DFT results

When S on Zn's site at the S core of the 30° Shockley partial in ZnS in F-43m (Burgers vector 1/6⟨112⟩, line along ⟨110⟩, glide plane (111), core structure: glide set, unreconstructed, one defect per 15.2 Å of line) is calculated with r2SCAN, the shortest bond length of S at the dislocation core in the 0 charge state is 2.04 Å, the Löwdin charge on S at the dislocation core in charge state 0 is 0.05 e, the separation between the most favourable binding site and the centre of the dislocation core in charge state 0 is 3.3 Å and the ΔV/V (Voronoi) of its most favorable site in the clean core (q = 0) is -0.4 %. When S-on-P substitution at the In-core perfect 60° dislocation of InP (indium phosphide) in F-43m, No. 216 (Burgers vector 1/2⟨110⟩, line along ⟨110⟩, glide plane (111), core structure: glide set, with a 5/7 ring and a single period, one defect per 16.7 Å of line) is calculated with r2SCAN, the shortest interatomic distance from S in the bulk crystal (charge state +1) is 2.65 Å and the Lowdin charge of S, bulk defect in charge state +1 is -0.28 e. When S_Ge at a Lomer edge dislocation in Ge (germanium) in Fd-3m, No. 227 (Burgers vector 1/2⟨110⟩, line along ⟨110⟩, glide plane (001), core structure: 5/7 ring, one defect per 16.1 Å of line) is calculated with r2SCAN (remark: the crystal between the cell's cores is strongly sheared), the shortest interatomic distance from S in the bulk crystal (charge state +2) is 2.53 Å and the Lowdin charge of S, bulk defect in charge state +2 is -0.06 e. We ran r2SCAN on S replacing C at the Si-core Frank partial of vacancy type in SiC (silicon carbide) in P6₃mc, No. 186 (4H polytype, Burgers vector 1/4[0001], line along ⟨11-20⟩, fault plane (0001), lowest core structure found, one defect per 12.3 Å of line) and found that its shortest interatomic distance from S in the bulk crystal (charge state +2) is 2.18 Å and its Lowdin charge of S, bulk defect in charge state +2 is 0.00 e. When substitutional S on the Si site at a perfect 60° dislocation in Si (silicon) in Fd-3m, No. 227 (Burgers vector 1/2⟨110⟩, line along ⟨110⟩, glide plane (111), core structure: glide set, with a 5/7 ring and its core atoms paired along the line, one defect per 15.4 Å of line) is calculated with r2SCAN, the shortest interatomic distance from S in the bulk crystal (charge state +1) is 2.44 Å, the Lowdin charge of S, bulk defect in charge state +1 is -0.08 e and the m_Hirshfeld(S) in the bulk, q = +1 is 0.06 Bohr magnetons.